DFT results

surface reaction Si₃H₈* → SiH₃SiH₂* + SiH₃* on NiSi(111) (Ni/Si termination) precovered with 0.6 iPr-dad/nm², 1.54 nm² cell, iPr-dad: 1,4-diisopropyl-1,4-diazabutadiene by harmonic transition-state theory on optB88-vdW//rev-vdW-DF2 (remark: the same calculation in rev-vdW-DF2 missed its lab check on clean surfaces' barriers; a lower path, on which other bonds change too, may exist) => log10 of the backward rate constant in s⁻¹ (300 °C, per site at unit coverages) -7.6, log10 of the reaction probability per collision from the gas (300 °C, if the layer doesn't block it) -5.3
the reaction HCOOH* → CHOH* + O* on Ru(0001) precovered with 3.1 Me-amd per nm², 1.59 nm² cell, Me-amd: N,N'-dimethylacetamidinate by harmonic transition-state theory on RPBE//rev-vdW-DF2 (remark: an adsorbed state may be short-lived) => log10 of the backward rate constant in s⁻¹ (300 °C, per site at unit coverages) 3.1
H abstraction from CH₃CH₂OH* forming CH₂CH₂OH* and H* on Mo(110) functionalized with 2.3 acac per nm², 1.75 nm² cell, acac: acetylacetonate by harmonic transition-state theory on RPBE//rev-vdW-DF2 (remark: the layer has a lower arrangement that the search missed) => log10 of the backward rate constant in s⁻¹ (300 °C, per site at unit coverages) 5.3
loss of one O atom from adsorbed O₃ to the Ir(211) surface, leaving O₂* and O*, at an oxygen precoverage of 9.1 atoms per nm², supercell area of 1.09 nm² by harmonic transition-state theory on optB88-vdW//rev-vdW-DF2 (remark: the same calculation in rev-vdW-DF2 missed its lab check on clean surfaces' barriers; the layer rearranges into a higher form than its reference, and a lower one may exist; the layer has a lower arrangement that the search missed; the search may have missed a lower arrangement of the layer; no saddle, as the path falls straight to the products) => log10 of the backward rate constant in s⁻¹ (300 °C, per site at unit coverages) -9.7